Task: estimate the PBE result for Ca_Ba in As2 Ba1 Cu1 Ru1 (I-4m2) (substitution level 1/5).
Answer: DOS within ~0.4 eV of EF 0.759 states/eV per atom

Q: What does HSE06 give for pyrite-type zinc diselenide(110) surface (4.5 Å thick film)?
A: The ionization potential is 5.96 eV.

Task: estimate the LDA result for Nb1 O4 Ti1(100) surface (P-42_1m) (9.4 Å thick film).
Answer: electron affinity 4.80 eV

Task: estimate the LDA result for Bi1 Cl4 Tl1 (Cmmm) (remark: doubtful: it includes the strain energy of another functional's geometry).
Answer: ΔEf -1.14 eV per atom

Task: estimate the PW91 result for the (001) surface of Co2SbAsS2 (P21) (5.7 Å film) (remark: doubtful: it includes the strain energy of another functional's geometry).
Answer: surface energy γ 0.73 J/m2

Task: estimate the MS2 result for C1 S1 Tl2 V1 (P-6m2).
Answer: DOS within ~0.4 eV of EF 0.182 states/eV per atom, spin polarisation in the vicinity of the Fermi level 19.13 % and largest atomic spin magnetic moment 1.333 μ_B

Task: estimate the PBE result for ordered Hf0.5Zr0.5O2(010) surface (Pmmn) (7.2 Å thick film).
Answer: theoretical band-gap energy 3.57 eV

Task: estimate the PBE result for a (0001) film of Si3N4 (about 7 Å thick, with P for the outermost N).
Answer: ionization potential 5.78 eV

Task: estimate the PBEsol result for the (010) surface of Zn4S3Se (Cm) (3.8 Å film).
Answer: electron affinity 3.16 eV

Q: What does PBE+D3(BJ) give for neutral V_Hf (next to 6 S) in Hf1 S3 Se1 Zr1 (P3m1) (relative to the pure elements, supercell of 36 atoms)?
A: The E_f is 7.30 eV.

Task: estimate the r2SCAN result for ordered CoGe0.25Si0.75 (Pm).
Answer: DOS within ~0.4 eV of EF 0.305 states/eV per atom, spin polarisation in the vicinity of the Fermi level -9.64 % and largest atomic spin magnetic moment 0.568 μ_B

Task: estimate the PW91 result for Al3 Ni1 Ru2 (P-3m1) (remark: doubtful: it includes the strain energy of another functional's geometry).
Answer: ΔEf -0.73 eV per atom

Task: estimate the r2SCAN result for Cu_Zn (site 3 of 3) in ordered Cd0.5Zn0.5Te (P3m1) (substitution level 1/9) (remark: doubtful).
Answer: net spin magnetization integrated over the cell 0.343 μ_B and largest atomic spin magnetic moment 0.079 μ_B

Task: estimate the PBEsol result for Ge1 Pd1 Pt1 Si1(010) surface (P2_1/m) (7.2 Å thick film).
Answer: mean nearest-neighbour (NN) spacing 2.407 Å, separation of the film's two opposite outermost atomic planes 5.682 Å and smallest interatomic separation 2.364 Å

Q: What does PBE give for Li2InGaO4 (P-3m1) (remark: doubtful)?
A: The harmonic mean of the directional hole effective masses is 1.429 m₀.

Task: estimate the r2SCAN result for the (110) surface of C49 TiSi2 (Cmcm) (10.3 Å film) (remark: doubtful: it includes the strain energy of another functional's geometry).
Answer: surface energy γ 1.95 J/m2